DFT results

HSE06 on r2SCAN geometries predicts that an O atom (bonded to 2 Ga and 1 Zn; 3.93 Å from the defect) at an O vacancy (charge 0; the missing O was bonded to 3 Ga; nearest metals Ga at 1.6 Å, Ga at 1.6 Å, Ga at 2.9 Å, Zn at 3.7 Å and Ga at 3.7 Å) in amorphous Ga-Zn oxide (Ga:Zn = 5:1) (remark: such values missed their lab check; a learned potential made the glass) has a quadrupole coupling C_Q of ¹⁷O of 5.72 MHz.